Computed values

According to LAK on r2SCAN geometries, an H that isn't a hydroxyl's at an O vacancy holding one H (charge 0; with one electron trapped on metals) in low-density a-InGaZnO4 (ρ = 4.75 g/cm³) (remark: not checked against measurements; a learned potential made the glass; such forms are almost never the stable ones; some sites may ionize in a larger cell; some sites have a separate and much higher structure than the next lower charge's) has a site-averaged isotropic hyperfine constant of ¹H (25 sites) of 37 MHz, a ¹H hyperfine Fermi contact term (minimum over 25 sites) of 2.0 MHz, a maximum isotropic ¹H hyperfine coupling constant over 25 sites of 176 MHz, a variability (1 SD) of the Fermi contact term of the ¹H hyperfine interaction across 25 sites of 47 MHz and a ¹H isotropic hyperfine interaction, mean for the 5 sites bonded to 2 In of 64 MHz. According to LAK on r2SCAN geometries, an H atom (neighbours Zn at 1.67 Å (which has 3 O), Zn at 2.00 Å (4 O); nearest O at 2.68 and 2.69 Å) at an O vacancy holding one H (charge 0; as H on metal; the missing O was bonded to 1 In and 3 Zn; nearest metals Zn at 2.0 Å, Zn at 2.0 Å, In at 2.2 Å, Zn at 2.8 Å and In at 3.0 Å) in amorphous In-Ga-Zn-O (In:Ga:Zn = 3:1:1) (remark: not checked against measurements; a learned potential made the glass; it may ionize in a larger cell; this form is never the stable one in HSE06) has an isotropic hyperfine constant A_iso of ¹H of 87.8 MHz, a smallest-magnitude eigenvalue of the ¹H hyperfine matrix of 85.5 MHz, an A_mid(¹H) (hyperfine principal value of intermediate magnitude) of 86.3 MHz and a largest-magnitude principal value of the ¹H hyperfine tensor of 91.6 MHz.